Co2 O12 U5 (P1̄)
functional: r²SCAN+U
density: 9.59 g/cm³
energy above competing phases: 132 meV/atom

Al1 Li3 S3 (Cc)
functional: r²SCAN+rVV10
density: 1.92 g/cm³
cohesive energy: 3.99 eV/atom

beta-K₂CO₃
functional: GGA-PBE
density: 2.31 g/cm³
energy above competing phases: -346 meV/atom
cohesive energy: 4.94 eV/atom
experiment: K2CO3 (P21/c): density = 2.43 g/cm³ (298 K)

CsSrCl3 (R-3c)
functional: r²SCAN+rVV10
density: 3.12 g/cm³
energy above competing phases: 23 meV/atom
cohesive energy: 4.02 eV/atom

Hf1 Hg1 (P4/mmm)
functional: r²SCAN
density: 15.29 g/cm³
cohesive energy: 3.49 eV/atom

F6 Fe2 Pb1 (C2/c)
functional: r²SCAN+U
density: 5.54 g/cm³
energy above competing phases: 35 meV/atom

Cu1 O3 Ta1 (R3̄c)
functional: r²SCAN
density: 8.83 g/cm³
energy above competing phases: 82 meV/atom
cohesive energy: 6.31 eV/atom

A15 Zr3Au (Pm-3n)
functional: GGA-PBEsol
density: 9.67 g/cm³
states at Fermi level: 1.05 per eV per atom

Co2 Si3 Y2 Zn1 (Amm2)
functional: r²SCAN
density: 5.71 g/cm³
cohesive energy: 4.87 eV/atom
states at Fermi level: 0.45 per eV per atom

Au1 In1 Pt1 Sc1 (F4̄3m)
functional: GGA-PBE
density: 12.20 g/cm³
energy above competing phases: 41 meV/atom
cohesive energy: 4.51 eV/atom
states at Fermi level: 0.49 per eV per atom

Mo2 O4 Si1 (Fddd)
functional: r²SCAN+U
density: 5.47 g/cm³
energy above competing phases: 201 meV/atom

Ga1 Os2 Ta2 (R3̄m)
functional: r²SCAN
density: 17.40 g/cm³
energy above competing phases: 60 meV/atom
cohesive energy: 7.32 eV/atom
states at Fermi level: 0.32 per eV per atom

Rb2PbO3 (Cmc21)
functional: r²SCAN
density: 5.78 g/cm³
energy above competing phases: -57 meV/atom
cohesive energy: 3.49 eV/atom
experiment: Rb2PbO3 (Pnma): density = 5.69 g/cm³ (directly measured, not X-ray density)

Li3 Mn1 P1 S1 (I2₁2₁2₁)
functional: r²SCAN
density: 2.37 g/cm³
energy above competing phases: 102 meV/atom
cohesive energy: 3.42 eV/atom

Cs1 Lu1 Mn1 Se3 (Cmcm)
functional: r²SCAN+rVV10
density: 5.68 g/cm³
energy above competing phases: -3 meV/atom
cohesive energy: 4.48 eV/atom

B2 Be2 Ti2 Zr1 (Cmmm)
functional: r²SCAN
density: 4.56 g/cm³
energy above competing phases: 7 meV/atom
cohesive energy: 5.60 eV/atom
states at Fermi level: 0.33 per eV per atom

Cl1 Li1 O4 (Cc)
functional: r²SCAN+rVV10
density: 2.44 g/cm³
cohesive energy: 3.08 eV/atom
experiment: Cl1 Li1 O4 (Pnma): density = 2.4284 g/cm³ (298 K)

Nd1 Os3 Si3 Th1 (P4/nmm), no spin
functional: r²SCAN
density: 11.49 g/cm³
states at Fermi level: 0.531 per eV per atom

O3 Sr1 Zr1 (Cmcm)
functional: r²SCAN
density: 5.41 g/cm³
energy above competing phases: 7 meV/atom
cohesive energy: 6.79 eV/atom
experiment: O3 Sr1 Zr1 (Pnma): density = 5.48 g/cm³

Cs3NiO3 (Cmcm)
functional: r²SCAN
density: 4.80 g/cm³
energy above competing phases: -6 meV/atom
cohesive energy: 3.46 eV/atom

NiV4S8 (C2/m)
functional: GGA-PBEsol
density: 4.44 g/cm³
states at Fermi level: 0.69 per eV per atom

CaAgBr3 (P-3m1)
functional: optB86b-vdW
density: 4.26 g/cm³
energy above competing phases: 21 meV/atom

Pa1 Rb2 Se6 Ta1 (P6₃mc)
functional: GGA-PBEsol
density: 5.76 g/cm³
states at Fermi level: 0.06 per eV per atom

Cs2 F6 Mo1 Na1 (Fm3̄m)
functional: r²SCAN
density: 4.81 g/cm³
energy above competing phases: -57 meV/atom
cohesive energy: 4.28 eV/atom